Computed values

When a Ga atom (with a share of the trapped electrons; neighbours O at 1.86, 1.87 and 1.88 Å; nearest metal Zn at 2.54 Å; 1.76 Å from the defect) at an O vacancy (charge 0; the missing O was bonded to 2 Ga and 1 Zn; nearest metals Zn at 1.6 Å, Ga at 1.8 Å, Ga at 1.8 Å, Zn at 3.2 Å and In at 3.4 Å) in InGaZnO4 quenched into the amorphous state at 270 K ps⁻¹ is calculated with r²SCAN (remark: a learned potential made the glass), the Δns in the atomic sphere relative to the same atom without the defect is 0.05.